compound & symmetry & system & functional & hole mass in HSE06 without spin-orbit coupling, in the lightest direction [mₑ] & hole mass in HSE06 without spin-orbit coupling, in the heaviest direction [mₑ] & assured density-of-states mass of the holes in HSE06 without spin-orbit coupling [mₑ] & complexity factor of the holes in HSE06 without spin-orbit coupling & assured complexity factor of the holes in HSE06 without spin-orbit coupling & least vertical distance from the holes' band to the next, near its edge, in HSE06 without spin-orbit coupling [eV] \\
\hline
monoclinic IrSSi & P2$_1$/c & carriers: holes & HSE & 0.29 & 1.29 & 0.97 & 3.9 & 3.7 & 0.00 \\